crystal & space group & system & theory & remark & highest Γ-point phonon frequency [cm⁻¹] \\
\hline
GaInAs₂ & P3m1 & cell parameters taken from GaInP₂ & PET-OMAD-S (machine-learned potential) & without LO-TO splitting & 287 \\